Computed values

| formula | symmetry | functional | remark | activation barrier E_a for H2O(ads) dissociation calculated with the r2SCAN functional [eV] | r²SCAN transition state energy for dissociative chemisorption of H2O [eV] | adsorption energy ΔE_ads of H2O dissociated into neighboring fragments, calculated with r2SCAN [eV] |
|---|---|---|---|---|---|---|
| Ca1 Se4 Tm2 (111) surface | P2/m | r²SCAN | on (111), O next to Tm, H to Se | 0.72 | -0.32 | -0.55 |